nitratine (sodium nitrate) (+0.75% [0001]/[11-20] shear strain) was studied in DFT (PBEsol), where its E(ε) − E(0) equals 0.054 meV/atom and its shear stress component equals 0.106 GPa.

Within DFT (PBEsol), L12 Pt3Mn (Pm-3m) (no spin) (remark: doubtful: it includes the strain energy of another functional's geometry) is found to have a ΔE vs. FM start of 1253 meV per Mn atom.

Within DFT (PBE), NbTaV2O8 (Imm2, #44) is found to have an enthalpy of formation of -2.58 eV atom⁻¹.

Within DFT-LDA, Mg2GeSiN4 (Pc, #7) (+1.5% uniaxial strain parallel to [100]) is found to have a mean atomic volume of 11.1 Å³/atom.